| Crystal | Symmetry | System | Functional | Volume [Å³/atom] |
|---|---|---|---|---|
| RuPdNi2Si4 | Pm, monoclinic | under uniaxial strain of +1.5% in the [010] direction | PBEsol | 13.0 |